compound & system & functional & remark & result \\
\hline
bare TiN (100) substrate & N atom (bonded to 2 C and Hf) of intact adsorbed Hf(NMe2)4, coverage 0.86 per nm² & r²SCAN ΔSCF on r²SCAN+rVV10 geometries & its lab check passed, but had no case like this & initial-state contribution to the substrate-referenced nitrogen 1s binding-energy shift 0.02 eV \\
wurtzite AlN with 8.33% Ca and 8.33% Sn on the cation sublattice & stress-free, one quasi-random Al40Ca4Sn4N48 cell & DFT-LDA & the same calculation in r2SCAN+rVV10 missed its lab check & ε$_{∞}$,⊥ 4.88; high-frequency dielectric constant parallel to the c axis 5.12 \\